As₄Ba₃In₂O₁₆ [P2₁/c, No. 14], neutral O vacancy (V_O)
functional: HSE06
change in net spin moment caused by a single vacancy: 0.00 μ_B

MgHgSe2 [Pmn21], neutral Se vacancy
functional: r2SCAN+rVV10
change in net spin moment caused by a single vacancy: 0.00 μ_B

stannite Cu₂SiTe₄Zn, neutral Si vacancy (V_Si)
functional: r2SCAN+rVV10
change in net spin moment caused by a single vacancy: 0.00 μ_B

BaCdMgSe₃ [Cmcm, No. 63], neutral Se vacancy (V_Se)
functional: r2SCAN+rVV10
change in net spin moment caused by a single vacancy: 0.00 μ_B

GdO₆RuSr₂ [P2₁/c, No. 14], neutral O vacancy (V_O)
functional: r2SCAN
change in net spin moment caused by a single vacancy: 1.1 μ_B

Hf₆NSc [C2/c, No. 15], neutral Sc vacancy (V_Sc)
functional: r2SCAN
change in net spin moment caused by a single vacancy: 0.23 μ_B

N₄PrTa₂ [Cmcm, No. 63], neutral N vacancy (V_N)
functional: r2SCAN
remark: 4f moments left out
change in net spin moment caused by a single vacancy: 0.00 μ_B

In₂Te₄Zn [I-4, No. 82], neutral In vacancy (V_In)
functional: r2SCAN+rVV10
change in net spin moment caused by a single vacancy: 1 μ_B

Fe13Si3 [Pm-3m], neutral Fe vacancy
functional: r2SCAN
change in net spin moment caused by a single vacancy: -0.72 μ_B

Fe₂NNb₄ [Fd-3m, No. 227], neutral N vacancy (V_N)
functional: r2SCAN
change in net spin moment caused by a single vacancy: 0.02 μ_B

AlCuHg₂S₄ [I-4, No. 82], neutral Hg vacancy (V_Hg)
functional: r2SCAN
change in net spin moment caused by a single vacancy: 1 μ_B

MnNb₃O₆ [C2/m, No. 12], neutral O vacancy (V_O)
functional: r2SCAN
change in net spin moment caused by a single vacancy: 0.00 μ_B